Simulation summary

MnSb$_2$ (space group I4/mcm) | hybrid DFT (HSE06) | formation energy per atom: 0.0 eV atom⁻¹
MgCdZnTeSe$_2$ (space group Pm) | DFT (LDA) (remark: doubtful: it includes the strain energy of another functional's geometry) | formation energy per atom: -0.7 eV atom⁻¹
Hg7Cu (space group Fmmm) | SCAN+rVV10 (remark: doubtful: it includes the strain energy of another functional's geometry) | formation energy per atom: 0.1 eV atom⁻¹
Mg$_2$RhAl$_2$In (space group C2/m) | DFT (LDA) | formation energy per atom: -0.3 eV atom⁻¹
La$_2$Zn$_3$Cd (space group P$\bar{6}$m2) | LDA+SOC (remark: doubtful: it includes the strain energy of another functional's geometry) | formation energy per atom: -0.3 eV atom⁻¹
PbSnSeTe (space group P2$_1$/m) | SOGGA11 | formation energy per atom: -0.4 eV atom⁻¹
Be5STe4 (space group Imm2) | DFT (r2SCAN) | formation energy per atom: -0.6 eV atom⁻¹
Mg$_2$Y$_3$Li (space group P4/mmm) | hybrid DFT (HSE06) | formation energy per atom: -0.1 eV atom⁻¹
Ga$_2$AlN$_2$P (space group P3m1) | DFT-PBEsol | formation energy per atom: -0.5 eV atom⁻¹
NaICl2 (space group P63/mmc) | DFT (r2SCAN) | formation energy per atom: -1.2 eV atom⁻¹
GeSiN2O (space group Cm) | DFT-PBEsol | formation energy per atom: -1.1 eV atom⁻¹
KGaSn (space group P63/mmc) | WC | formation energy per atom: -0.2 eV atom⁻¹